Simulation summary

## Nb<sub>2</sub>O<sub>5</sub>(111)–Cu<sub>3</sub>Au(111) interface
r²SCAN+rVV10 results
interface distance d<sub>int</sub>: 1.85 angstrom

## Ba<sub>0.5</sub>Pb<sub>0.5</sub>Sn<sub>0.5</sub>Ti<sub>0.5</sub>O<sub>3</sub>/KNbO<sub>3</sub> interface, (001) orientation, at the in-plane lattice constant of Ba<sub>0.5</sub>Pb<sub>0.5</sub>Sn<sub>0.5</sub>Ti<sub>0.5</sub>O<sub>3</sub>
a dielectric-dependent hybrid + SOC results
ΔE<sub>v</sub> (Ba<sub>0.5</sub>Pb<sub>0.5</sub>Sn<sub>0.5</sub>Ti<sub>0.5</sub>O<sub>3</sub> relative to KNbO<sub>3</sub>): 0.151 eV
calculated bandgap of Ba<sub>0.5</sub>Pb<sub>0.5</sub>Sn<sub>0.5</sub>Ti<sub>0.5</sub>O<sub>3</sub>: 4.089 eV
calculated bandgap of KNbO<sub>3</sub>: 2.825 eV

## interface between BaSn and ZrO<sub>2</sub>
r2SCAN results
remark: a learned potential made the glass; this method failed a lab check: effective work function on HfO₂
EWF: 3.604 eV

## I-4 Ni<sub>3</sub>P(110) contact on I4<sub>1</sub>/amd HfSiO<sub>4</sub>(100)
r²SCAN+rVV10 with HSE06 band edges results
remark: this method failed a lab check: a barrier's change between two metals on one substrate
E<sub>c</sub> − E<sub>F</sub> at the interface: 2.90 eV
E<sub>F</sub> − E<sub>v</sub> at the interface: 4.39 eV

## Si<sub>0.4375</sub>Ge<sub>0.5625</sub>/Ge interface, (110) orientation, at the in-plane lattice constant of Ge
HSE06 + SOC results
ΔE<sub>c</sub> (Ge relative to Si<sub>0.4375</sub>Ge<sub>0.5625</sub>): 0.104 eV
ΔE<sub>v</sub> (Si<sub>0.4375</sub>Ge<sub>0.5625</sub> relative to Ge): -0.282 eV
calculated bandgap of Si<sub>0.4375</sub>Ge<sub>0.5625</sub>: 0.894 eV
calculated bandgap of Ge: 0.716 eV

## GaN with a Si<sub>0.8</sub>La<sub>0.2</sub>O<sub>1.16</sub>N<sub>0.5</sub> overlayer
r²SCAN with hybrid band edges results
remark: a learned potential made the glass
hole tunneling barrier: 0.285 eV

## interface between crystalline Zn<sub>3</sub>Ni and HfO<sub>2</sub>, with 2 interfacial O atoms per nm²
r²SCAN with HSE06 band edges results
remark: a learned potential made the glass; doubtful
E<sub>F</sub> − E<sub>v</sub> at the interface: 3.541 eV

## R-3c IrF<sub>3</sub>(10-14)/Fd-3m Lu<sub>2</sub>Sn<sub>2</sub>O<sub>7</sub>(110) heterostructure
r²SCAN+rVV10 with HSE06 band edges results
ΔE<sub>v</sub> (IrF<sub>3</sub> relative to Lu<sub>2</sub>Sn<sub>2</sub>O<sub>7</sub>): 1.31 eV
ΔE<sub>c</sub> (IrF<sub>3</sub> relative to Lu<sub>2</sub>Sn<sub>2</sub>O<sub>7</sub>): 0.09 eV

## I-42d ZnGeAs<sub>2</sub>(110)/P-4m2 InGaP<sub>2</sub>(112) [zincblende (110)] heterostructure, lattice match 2
r²SCAN+rVV10 with dielectric-dependent hybrid r²SCAN band edges results
remark: not checked against measurements
ΔE<sub>v</sub> (ZnGeAs<sub>2</sub> relative to InGaP<sub>2</sub>): 0.50 eV
ΔE<sub>c</sub> (ZnGeAs<sub>2</sub> relative to InGaP<sub>2</sub>): -0.42 eV

## Fm-3m LaH<sub>2</sub>(111) contact on Pmc2<sub>1</sub> AlGaN<sub>2</sub>(010) [wurtzite (10-10)]
r²SCAN+rVV10 with HSE06 band edges results
remark: this method failed a lab check: a barrier's change between two metals on one substrate
E<sub>c</sub> − E<sub>F</sub> at the interface: 1.73 eV
E<sub>F</sub> − E<sub>v</sub> at the interface: 2.66 eV

## Fm-3m PrH<sub>2</sub>(111) contact on I4<sub>1</sub>/amd ZrSiO<sub>4</sub>(100)
r²SCAN+rVV10 with HSE06 band edges results
remark: this method failed a lab check: a barrier's change between two metals on one substrate; 4f levels left out
E<sub>c</sub> − E<sub>F</sub> at the interface: 0.70 eV
E<sub>F</sub> − E<sub>v</sub> at the interface: 5.79 eV

## P-4m2 InGaSb<sub>2</sub>(100) [zincblende (110)]/P-4m2 HgCdTe<sub>2</sub>(100) [zincblende (110)] heterostructure, lattice match 3
r²SCAN+rVV10 with dielectric-dependent hybrid r²SCAN band edges results
remark: not checked against measurements
ΔE<sub>v</sub> (InGaSb<sub>2</sub> relative to HgCdTe<sub>2</sub>): 0.56 eV
ΔE<sub>c</sub> (InGaSb<sub>2</sub> relative to HgCdTe<sub>2</sub>): 0.12 eV

## I-42d CuGaTe<sub>2</sub>(110)/I-42d AgInSe<sub>2</sub>(110) heterostructure
r²SCAN+rVV10 with HSE06 band edges results
remark: not checked against measurements
ΔE<sub>v</sub> (CuGaTe<sub>2</sub> relative to AgInSe<sub>2</sub>): 0.71 eV
ΔE<sub>c</sub> (CuGaTe<sub>2</sub> relative to AgInSe<sub>2</sub>): 1.02 eV

## orthorhombic lanthanum indium oxide [Pnma, orthorhombic]
dielectric-dependent hybrid r²SCAN results
calculated SOC-corrected band gap: 5.32 eV

## Pm-3m YPd3(111) on P63/mmc WS2(0001)
r²SCAN+rVV10 results
minimum atom–atom distance between film and substrate: 2.55 angstrom
interface dipole barrier: -0.52 eV

## I-42d MgGeAs<sub>2</sub>(100)/P-3m1 PtS<sub>2</sub>(0001) interface
r²SCAN+rVV10 results
work of separation per unit area: 0.39 J/m^2
minimum atom–atom distance between film and substrate: 2.49 angstrom
interface dipole barrier: -0.75 eV